First-principles data

Compound; System; Functional; Remark; Result
the gas-phase dissociation ZnEtCl → ZnEt + Cl; -; PBE0-D3(BJ)//ωB97X-D3(BJ); not checked against measurements; BDE at 0 K 4.57 eV
AlMe3 adsorbed on GaN(0001), with H on three in four of the top Ga atoms; coverage 0.95 per nm², intact; rev-vdW-DF2//r2SCAN+rVV10; "not checked against measurements; the slab has an unscreened polarization field; counts from the monomer, though the vapour can be largely dimers; a bond of the surface opens"; energy of adsorption, negative when adsorption is favorable -1.29 eV
unsupported (010) nanosheet of 9 cation layers taken from the θ polymorph of Al2O3 (C2/m); 11.8 x 2.9 x 5.6 Å reference cell for hkl, uncovered surfaces; r2SCAN+rVV10; not checked against measurements; "bond length averaged over cation layer 1 as counted from each of the two surfaces 1.763 Å; bond length averaged over cation layer 2 as counted from each of the two surfaces 1.810 Å; bond length averaged over cation layer 3 as counted from each of the two surfaces 1.848 Å; bond length averaged over cation layer 4 as counted from each of the two surfaces 1.850 Å; bond length averaged over cation layer 5 as counted from each of the two surfaces 1.850 Å"
wet-etch reaction in which aqueous HF cleaves the P-O bond of PO(OH)2-OPO(OH)2 (a molecular model of phosphosilicate glass); with 3 extra explicit water molecules and 1 M etchant, via an associative route; LC-ωPBE-D3(BJ)/SMD//B3LYP-D4; this method missed its lab check; "ΔG(separated reactants → reactant complex) at 25 °C -22.3 kJ/mol; ΔG‡(TS1) vs. separated reactants (P–F formation + H transfer, 25 °C) 61.9 kJ/mol; G(first intermediate, adduct) − G(separated reactants) at 25 °C 33.1 kJ/mol; G_rel of intermediate 2 (adduct, 25 °C, reference: reactants at infinite separation) 10.1 kJ/mol; Gibbs free energy change from the isolated reactants to the third transition state (coupled P-O cleavage and H transfer) at 25 °C 17.9 kJ/mol; relative free energy of the product complex (PC) at 25 °C, with the sum of the isolated reactants set to zero -47.8 kJ/mol"
polar orthorhombic (Pca21) HfO2 with La on 12.5% of the cation sites and Mo on 6.25% of the cation sites; stress-free, one quasi-random Hf26La4Mo2O64 cell, uniform polarization reversal with the polar and spacer layers swapping roles; r2SCAN+rVV10; -; "transition-state volume per cation 35.09 Å³; calculated energy band gap (at the transition state) 2.34 eV"
C in-diffusion at θ-CuAl2(001) (Al termination); C coverage 1.4 × 10¹⁴ cm⁻², on-surface → subsurface (to 2.15 Å depth), lowest-energy site for each; rev-vdW-DF2; not checked against measurements; "overall activation barrier E_a (not ZPE-corrected) 1.20 eV; zero-point energy correction to the barrier -0.02 eV; pre-exponential factor at 300 °C 8.2e+12 s⁻¹"
titanium silicon carbide MAX phase; geometry optimized at the r²SCAN level; HSE06 hybrid DFT; -; "(ρ₀λ)_a, constant mean free path 15.3 ×10⁻¹⁶ Ω m²; ρ₀λ product along c (constant mean free path approximation) 14.1 ×10⁻¹⁶ Ω m²; ρλ product (constant mean free path, from the direction-averaged conductivity) 14.9 ×10⁻¹⁶ Ω m²"
CH3CH2CH2C adsorbed on the Al/Ir termination of IrAl(110); -; RPBE//rev-vdW-DF2; the same calculation in rev-vdW-DF2 missed its lab check; formation energy referenced to gas-phase CH4 and H2 3.86 eV